Simulation summary

Compound, Symmetry, System, Method, Remark, Result
InCuO, Cmme, at 10 GPa, DFT-PBEsol, -, lattice constant a 5.982 Å; lattice constant b 8.837 Å; lattice constant c 3.147 Å; density 7.759 g/cm³; mean distance to the nearest neighbour 1.981 Å; shortest distance from In to its first shell of neighbours 2.266 Å
ZrSnS₄, P2/m, -2% uniaxial strain along [001], DFT (LDA), -, lowest optical phonon at the zone centre (negative if imaginary) 44.86 cm⁻¹
FeCoPd, I4mm, -, EAM (force field), -, lowest optical phonon at the zone centre (negative if imaginary) 144.6 cm⁻¹
KNiSi₂O₆, C2/c, -, PBE+U, -, largest spin moment on one atom 1.700 μB
ordered Hf₀.₅Zr₀.₅O₂, Pc, +0.8% uniaxial strain along [010], DFT-PBEsol, -, calculated smallest direct gap 4.196 eV
GaSb, -, -4.5% biaxial strain in the (111) plane, DFT-PBE, -, lowest optical phonon at the zone centre (negative if imaginary) 221.3 cm⁻¹
BiSb₃Se₂Te₃S, Cm, +3.6% shear strain between [010] and [100], PBE+D3(BJ), -, energy relative to the unstrained cell 3.004 meV/atom; shear stress 0.899 GPa
CdCu₃O₄, Pm3̄m, -, DFT-PBE, -, density of states within about 0.2 eV of the Fermi level 0.708 states/eV per atom
PtIrGe₂, Pmc2₁, -0.8% biaxial strain in the (001) plane, PET-OMat-S (machine-learned potential), -, "energy relative to the unstrained cell 1.447 meV/atom; mean in-plane stress, positive in tension -1.810 GPa"
Li₂NbBiSe₆, R3̄, -, DFT-PBEsol, -, formation energy -0.50 eV per atom
ZrTaNbVC4, R3m, +3% biaxial strain in the (0001) plane, DFT-PBE, doubtful: it includes the strain energy of another functional's geometry, energy relative to the unstrained cell 13.54 meV/atom
Ga₄HfO₈, C2/m, -, MACE-MPA-0 (machine-learned potential), -, bulk modulus 140 GPa
Sr₂RuSnO₆, I4/m, +1.5% uniaxial strain along [110], DFT-PBE, not the ground state, lattice constant c 8.161 Å; density 6.128 g/cm³; mean distance to the nearest neighbour 2.134 Å; shortest distance from Ru to its first shell of neighbours 1.973 Å; longest distance from Ru to its first shell of neighbours 2.064 Å; mean transverse strain -0.345 %
HfMoS₅, I4mm, -, PET-OMat-S (machine-learned potential), -, lowest optical phonon at the zone centre (negative if imaginary) -74.91 cm⁻¹
TiSnS₄, I4̄, +3% uniaxial strain along [001], DFT (LDA), -, calculated smallest direct gap 0.967 eV
Mg₂MoP₂F, P6̄m2, -, DFT-PBEsol, -, density of states within about 0.2 eV of the Fermi level 0.273 states/eV per atom